Computed values

Si(110) slab with H atoms on the remaining surface sites, cell's unreacted Ge-H bonds (1, held in place) around the step SiH2Cl* → SiH* + HCl(g) (at two bonded surface atoms (Ge-SiH2Cl and Ge-H)), 1.3 nm² per periodic cell | PBEsol Born charges (remark: not checked against measurements; rough, from few k-points) | total IR intensity of their stretching modes before the reaction step (electric field normal to the surface) 9 km/mol
α-cristobalite SiO$_2$(101) slab terminated with OCH$_3$ at 4.9 groups/nm², butanethiol adsorbed, supercell area 1.63 nm², p$_{gas}$ = 10 Pa | transition-state theory on rev-vdW-DF2//r²SCAN+rVV10 (remark: not checked against measurements) | base-10 logarithm of the equilibrium fractional coverage of the intact adsorbate at 250 °C, without reactions -9.8
a free-standing (001) film of 6 cation layers cut from polar orthorhombic (Pca21) HfO2, polar axis c, with 3 H2O taken up on each face per 26 Å² cell, faces named by its polarization as cut | PBEsol on r²SCAN+rVV10 geometries (remark: not checked against measurements) | parent bulk phase energy with the monoclinic (P21/c) bulk set to zero 60.0 meV per cation
a-InGaZnO$_4$ model prepared by cooling at 3 K/ps, O atom (neighbours Ga at 1.80 Å (which has 4 O), Zn at 1.92 Å (4 O), In at 2.09 Å (6 O)), quenched sample no. 2, free of defects, convolved with a 1 eV broadening function, energies calibrated on the observed peak of ZnO | r²SCAN with a full core hole (remark: such values missed their lab check; a learned potential made the glass) | X-ray absorption onset E$_{onset}$ at the O K edge (0.25 Mb criterion) 532.26 eV | O K-edge XAS centroid (528–548 eV) 538.70 eV | 1st peak energy in O K-XANES (of 4 peaks) 534.3 eV | O K-edge photoabsorption peak location (no. 2 of 4) 536.0 eV | photon energy at the 3rd of 4 O K-edge absorption maxima 537.8 eV | position of the 4th of 4 absorption peaks at the O K edge 544.9 eV
clean (001) surface of C54-TiSi$_2$, reaction MoCl5 → MoCl4* + Cl* at a full inhibitor layer of trimethoxy(propyl)silane (bound by Si(nPr)(OMe)3 → SiC5H13O2* + CH3O*; 1.3 per nm²), less one molecule per cell,, in-plane cell area 1.57 nm² | rev-vdW-DF2//r²SCAN+rVV10 (remark: not checked against measurements; the slab has a lower form) | reaction energy before product desorption, relative to the separated reactants -7.65 eV
ruthenium (Ru) (Fm$\bar{3}$m), (110) face, slab thickness 16.1 Å, 1×1 surface unit cell, geometry optimized, interplanar distance at the cut 1.34 Å, uppermost Ru atom | r2SCAN | atomic displacement along the outward surface normal from the bulk-truncated position -0.15 angstrom | displacement parallel to the surface from the ideal bulk site 0.00 angstrom | Bader effective charge Q -0.05 e | closest Ru–Ru separation 2.536 angstrom
amorphous Si3N4 with 4.3 NH2 and 4.3 NH per nm², reaction N-H* + Ru(EtCp)2 → N-Ru(EtCp)* + EtCpH (Ru(EtCp)2 = bis(ethylcyclopentadienyl)ruthenium), 1.16 nm² cell, gas at 10 Pa | transition-state theory on optB88-vdW//r²SCAN+rVV10 (remark: r2SCAN+rVV10 missed its lab check on sticking probabilities; a higher saddle may lie on the way; a lower path may exist; crowded by its periodic images; its edge-sharing tetrahedra may be unusually reactive; one patch of a glass that a learned potential made; the slab has a lower form) | log10 of the net turnover frequency in s⁻¹ at 150 °C, neglecting competing reactions -16.2 | log10 of the net turnover frequency in s⁻¹ at 250 °C, neglecting competing reactions -13.4 | log10 of the net turnover frequency in s⁻¹ at 350 °C, neglecting competing reactions -11.4 | log10 of the net turnover frequency in s⁻¹ at 450 °C, neglecting competing reactions -10.0
Ir6 cluster adsorbed on clean AlN(10$\bar{1}$0), most stable cluster geometry obtained, surface reaction not included | PBEsol (remark: the same calculation in r2SCAN+rVV10 missed its lab check; a larger cell may hold a lower, longer shape; the flat form isn't level) | energy released per atom when isolated adatoms aggregate into the cluster (positive if exothermic) 1.92 eV | reaction energy for cluster(N) → cluster(N−1) + isolated adatom, all adsorbed 2.96 eV | formation energy per atom relative to the bulk metal 1.94 eV | average energy per atom needed to remove all atoms of the cluster from the surface to vacuum as free atoms 6.44 eV | fragmentation energy into adsorbed clusters of 4 and 2 atoms 3.31 eV | fragmentation energy into adsorbed clusters of 3 and 3 atoms 2.68 eV